Simulation summary

Ni2AuGa (P4/mmm), Ge substituting for Ga, 1 in 8 / r²SCAN+SOC (remark: doubtful: the average over energy may be far from the value at the Fermi level itself, and can even change the other way) / density of states within about 0.4 eV of the Fermi energy: 0.447 states/eV per atom
ordered BiSe0.75S1.25 (Cm) / r²SCAN+D3(BJ) / hole effective mass (harmonic mean over directions): 0.306 m_e / BiSe2–BiS2 mixing energy (C2/m endmembers as reference): 10.50 meV/atom
neptunium diarsenide (P4/nmm), (100) face, film thickness 7.8 Å / LDA / density of states within about 0.2 eV of the Fermi energy: 2.904 states/eV per atom / spin polarization ratio near the Fermi energy: 86.44 % / highest spin magnetic moment among all atomic sites: 3.471 μB
PbK2SeTe (P2_1/m), neutral V_Pb, 40-atom host supercell, chemical potentials taken from the elemental phases / MACE-MPA-0+D3(BJ) (machine-learned potential) / defect formation energy: 1.46 eV
Hg2Sb2O7 (Fd-3m), neutral Sb vacancy, 44-atom cell / PBEsol / density of states within about 0.4 eV of the Fermi energy: 0.412 states/eV per atom
RhGdSi (Pnma) / r2SCAN (remark: doubtful: it includes the strain energy of another functional's geometry) / ΔEf: -1.03 eV per atom
Ni3PdCo3 (R3), neutral V_Pd, 28-atom host supercell, chemical potentials taken from the elemental phases / PBEsol / defect formation energy: 1.87 eV
TiHf2TaSe8 (P2/m), Nb substituting for Hf (site 1 of 2), 1 in 4 / optB88-vdW (remark: doubtful: it includes the strain energy of another functional's geometry) / ΔE_sub: 1.80 eV